Q: What does a mean-field microkinetic model on r2SCAN+rVV10//rev-vdW-DF2 (worse than guessing on published processes) give for thermal ALD of RhAl on Al/Rh-terminated RhAl(110) from RhCp(CO)2, then AlI3, then H2 (doses: 10 Pa for 2 s then 100 Pa for 10 s then 100 Pa for 10 s, with 5 s purges) (remark: this model missed its lab check; the model has no sink for the precursor's carbon, so any that stays limits growth; self-limited growth, off the film's composition, with solid C favoured; not yet steady)?
A: The net Al deposition per ALD cycle at 100 °C is 0.00 atoms/nm² and the net Rh deposition per ALD cycle at 100 °C is 0.49 atoms/nm².

Q: What does a mean-field microkinetic model on r2SCAN+rVV10//rev-vdW-DF2 (worse than guessing on published processes) give for thermal ALD of TiAl on Al-terminated γ-TiAl(110) from Ti(N(CH3)2)3Cp, then AlH3(N(CH3)3) (doses: 10 Pa for 2 s then 100 Pa for 10 s, with 5 s purges) (remark: this model missed its lab check; the model has no sink for the precursor's carbon, so any that stays limits growth; some by-products' volatility is assumed; saturation is unsure, as dense layers rebuild the surface; the slab's lower magnetic state isn't used; no growth of TiAl, with solid AlN favoured; that may be false, as this functional puts deposition too far uphill; the co-reactant alone keeps depositing its own metal)?
A: The net Al deposition per ALD cycle at 200 °C is 0.86 atoms/nm² and the net Ti deposition per ALD cycle at 200 °C is 0.0063 atoms/nm².

Q: What does a mean-field microkinetic model on r2SCAN+rVV10//rev-vdW-DF2 (worse than guessing on published processes) give for thermal ALD of Al3Sc on Al/Sc-terminated Al3Sc(111) from Sc(MeCp)3, then AlI3, then H2 (doses: 10 Pa for 2 s then 100 Pa for 10 s then 100 Pa for 10 s, with 5 s purges) (remark: this model missed its lab check; growth from the precursor alone may be false; the precursor already loosens a ligand as it lands; the model has no sink for the precursor's carbon, so any that stays limits growth; no growth of Al3Sc, with solid C favoured; that may be false, as this functional puts deposition too far uphill)?
A: The net Al deposition per ALD cycle at 200 °C is 0.00 atoms/nm² and the net Sc deposition per ALD cycle at 200 °C is 0.00 atoms/nm².

Q: What does a mean-field microkinetic model on r2SCAN+rVV10//rev-vdW-DF2 (worse than guessing on published processes) give for thermal ALD of CuAl2 on Al-terminated θ-CuAl2(001) from Cu(hfac)2, then Al(CH3)2Cl, then H2 (doses: 10 Pa for 2 s then 100 Pa for 10 s then 100 Pa for 10 s, with 5 s purges, hfac: hexafluoroacetylacetonate) (remark: this model missed its lab check; the precursor already loosens a ligand as it lands; the model has no sink for the precursor's carbon, so any that stays limits growth; saturation is unsure, as dense layers rebuild the surface; no growth of CuAl2, with solid Al2O3 favoured; that may be false, as this functional puts deposition too far uphill)?
A: The net Al deposition per ALD cycle at 100 °C is 0.00 atoms/nm² and the net Cu deposition per ALD cycle at 100 °C is 0.00 atoms/nm².

Task: estimate the a mean-field microkinetic model on optB88-vdW//rev-vdW-DF2 (worse than guessing on published processes) result for thermal ALD of Al3Ta on Al-terminated Al3Ta(110) from Ta((CH3)3CN)(N(CH3)2)3, then Al(CH3)2Cl, then H2 (doses: 10 Pa for 2 s then 100 Pa for 10 s then 100 Pa for 10 s, with 5 s purges) (remark: this model missed its lab check; growth from the precursor alone may be false; the model has no sink for the precursor's carbon, so any that stays limits growth; no growth of Al3Ta, with solid TaC favoured; that may be false, as this functional puts deposition too far uphill).
Answer: net Al deposition per ALD cycle at 100 °C 0.00 atoms/nm² and net Ta deposition per ALD cycle at 100 °C 0.00 atoms/nm²

Task: estimate the a mean-field microkinetic model on rev-vdW-DF2 (worse than guessing on published processes) result for thermal ALD of Al3Ti on Al-terminated Al3Ti(110) from Ti(N(CH3)2)2Cl2, then Al(C2H5)3 (doses: 10 Pa for 2 s then 100 Pa for 10 s, with 5 s purges) (remark: this model missed its lab check; growth from the precursor alone may be false; the model has no sink for the precursor's carbon, so any that stays limits growth; saturation is unsure, as dense layers rebuild the surface; no growth of Al3Ti, with solid TiC favoured; that may be false, as this functional puts deposition too far uphill).
Answer: net Al deposition per ALD cycle at 100 °C 0.00 atoms/nm², net Ti deposition per ALD cycle at 100 °C 0.00 atoms/nm², net Al deposition per ALD cycle at 200 °C 0.00 atoms/nm² and net Ti deposition per ALD cycle at 200 °C 0.00 atoms/nm²

Q: What does a mean-field microkinetic model on optB88-vdW//rev-vdW-DF2 (worse than guessing on published processes) give for thermal ALD of RuAl on Al-terminated RuAl(100) from Ru(dmbd)(CO)3, then Al(CH3)3, then H2 (doses: 10 Pa for 2 s then 100 Pa for 10 s then 100 Pa for 10 s, with 5 s purges, dmbd: 2,3-dimethylbutadiene) (remark: this model missed its lab check; growth from the precursor alone may be false; the model has no sink for the precursor's carbon, so any that stays limits growth; no growth of RuAl, with solid C favoured; that may be false, as this functional puts deposition too far uphill)?
A: The net Al deposition per ALD cycle at 100 °C is 0.00 atoms/nm² and the net Ru deposition per ALD cycle at 100 °C is 0.00 atoms/nm².

Task: estimate the a mean-field microkinetic model on rev-vdW-DF2 (worse than guessing on published processes) result for thermal ALD of NiAl on Al/Ni-terminated NiAl(110) from Ni(EtCp)2, then Al(CH3)3, then H2 (doses: 10 Pa for 2 s then 100 Pa for 10 s then 100 Pa for 10 s, with 5 s purges) (remark: this model missed its lab check; growth from the precursor alone may be false; the model has no sink for the precursor's carbon, so any that stays limits growth; the cycles deposit an excess of the co-reactant's metal, with solid C favoured; the precursor alone deposits more if its residues can form a compound).
Answer: net Al deposition per ALD cycle at 400 °C 2.6 atoms/nm² and net Ni deposition per ALD cycle at 400 °C 0.011 atoms/nm²